the study of a defect in DD-RSH-CAM (with r2SCAN's lattice and size correction) run on Ga4HgSb4Te (space group R3m), H interstitial finished: formation energy of interstitial H⁺ at the valence-band top, from H2 gas, by DD-RSH-CAM = 1.40 eV
the study of a defect in DD-RSH-CAM (with r2SCAN+rVV10's lattice and size correction) run on RhSbTe (space group P2_13), H interstitial finished: formation energy of interstitial H⁺ at the valence-band top, from H2 gas, by DD-RSH-CAM = 1.01 eV
the study of a defect in DD-RSH-CAM (in r2SCAN's lattice) run on indium gallium oxide (In3GaO6) (space group Ia-3), H interstitial finished: formation energy of interstitial H⁺ at the valence-band top, from H2 gas, by DD-RSH-CAM = -2.88 eV
the study of a defect in DD-RSH-CAM (with r2SCAN+rVV10's lattice and size correction) run on silver zinc indium selenide (AgZnInSe3) (space group Cm), H interstitial finished: formation energy of interstitial H⁺ at the valence-band top, from H2 gas, by DD-RSH-CAM = 0.50 eV